Calculated properties

C10H14MgN4O8 in P-1, +1.5% biaxial strain in the (001) plane, other dimensions held
functional: HSE06+D3
theoretical smallest direct gap: 4.851 eV

CdAs2 in I4122, +0.8% biaxial strain in the (100) plane
functional: HLE17
remark: doubtful
mean electron effective mass: 0.11 electron masses
experimental value: unstrained CdAs2 (I4122): electron mass = 0.2 m_e